Compound & Symmetry & System & Functional & Remark & Electron work function [eV] \\
\hline
TaGa2Al & - & (100) film, about 11 Å thick ({110} on the underlying tetragonal axes) & HSE06 hybrid DFT & - & 4.30 \\
Au2Ag & Pnma & (100) surface, 11.6 Å film & r²SCAN+SOC & doubtful: the k-mesh, or the interpolation on it, may be too coarse & 4.64 \\
GdAgSi(10$\bar{1}$0) surface & P$\bar{6}$2m & 18.1 Å film & HSEsol & doubtful: the k-mesh, or the interpolation on it, may be too coarse & 2.81 \\
LaRu$_{2}$Ge$_{2}$(100) surface & I4/mmm & 8.5 Å film & DFT-LDA & - & 4.41 \\
Ti$_{3}$Mo$_{3}$Ge$_{2}$Si(10$\bar{1}$0) surface & P$\bar{6}$2m & 6.0 Å film & HSE06 hybrid DFT & - & 4.11 \\
Sr2AgGa & Amm2 & (010) surface, 9.1 Å film & MS0 & - & 2.77 \\
SrAu2Zn2 & P4/nmm & (100) surface, 6.8 Å film & DFT (PBEsol) & - & 3.66 \\
Ba$_{3}$SnN(11$\bar{2}$0) surface & P6$_{3}$/mmc & 7.6 Å film & vdW-DF3-opt2 & - & 2.56 \\
BaAg$_{2}$Al(10$\bar{1}$0) surface & P6$_{3}$/mmc & 7.9 Å film & HSE06 hybrid DFT & - & 3.14 \\
CaZrP2 & - & (11-20) film, about 9 Å thick (on the ordered crystal's own axes) & optB88-vdW & - & 3.84 \\
Rb$_{2}$TcBr$_{2}$I$_{4}$(110) surface & C2/m & 12.3 Å film & DFT (PBEsol) & - & 5.16 \\
TiTaMo$_{2}$(010) surface & Cmcm & 8.9 Å film & r2SCAN meta-GGA & - & 4.62 \\
B11 TiAg & P4/nmm & (101) surface, 10.8 Å film & rMS-RPBEl & - & 3.91 \\
RuAsSe(001) surface & P2$_{1}$/c & 8.5 Å film & r2SCAN meta-GGA & - & 4.91 \\
MgTiAu$_{4}$(110) surface & P4/mmm & 9.6 Å film & r2SCAN meta-GGA & - & 4.46 \\
BaCo$_{2}$N$_{2}$ & - & (101)-cut slab, about 8 Å thick (on the ordered crystal's own axes), with Cu for the outermost Co & BEEF-vdW & - & 3.27 \\
LaIrSn(10$\bar{1}$0) surface & P$\bar{6}$2m & 12.9 Å film & r2SCAN meta-GGA & - & 2.75 \\
W$_{2}$MoGe$_{2}$Si$_{4}$(110) surface & I4mm & 9.1 Å film & DFT (PBEsol) & - & 4.38 \\
MoMnAs(110) surface & F$\bar{4}$3m & 9.9 Å film & r2SCAN meta-GGA & doubtful & 4.35 \\
Hf3Ru2Ir & P4/mmm & (110) surface, 9.2 Å film & rev-vdW-DF2 & - & 4.53 \\
Au$_{3}$Sn$_{4}$(100) surface & C2/m & 7.5 Å film & vdW-DF3-opt2 & - & 4.50 \\
BaGa$_{3}$Al(100) surface & I4mm & 13.6 Å film & WC & - & 3.49 \\
dihafnium nitride(001) surface & Pnnm & 9.6 Å film & DFT (PBEsol) & - & 3.36 \\
PtAu(100) surface & Cmmm & 8.3 Å film & HSEsol & - & 5.07 \\
TaNbN & P21/m & (010) surface, 9.3 Å film & HSE06 hybrid DFT & - & 3.51 \\
Sc$_{3}$Au$_{2}$Ga$_{4}$(001) surface & C2/m & 14.6 Å film & SG4 & - & 3.98 \\
Ag$_{6}$Cu(11$\bar{2}$0) surface & R$\bar{3}$m & 7.1 Å film & DFT (PBEsol) & - & 4.30 \\
TaRhNiCu(100) surface & I$\bar{4}$m2 & 3.8 Å film & HSE06 hybrid DFT & - & 4.96 \\
TaVCrC$_{2}$(11$\bar{2}$0) surface & R3m & 7.4 Å film & DFT (PBEsol) & - & 4.00 \\
SrMg$_{3}$SnN$_{4}$(010) surface & Cm & 5.2 Å film & DFT (PBEsol) & doubtful & 3.86 \\
MnGaB(110) surface & Cmmm & 5.5 Å film & r2SCAN meta-GGA & doubtful: the cells may be in different spin or electronic states, so their differences needn't come from the stated change & 4.56 \\
Mg$_{4}$PtPdGe$_{2}$(11$\bar{2}$0) surface & P$\bar{6}$m2 & 4.4 Å film & HSE06 hybrid DFT & - & 3.85 \\